First-principles data

Q: What does r2SCAN+D3(BJ)-ATM give for CsNa2LaCl6 (space group R3) (remark: doubtful)?
A: The reciprocal of the direction-averaged inverse hole effective mass is 2.946 mₑ.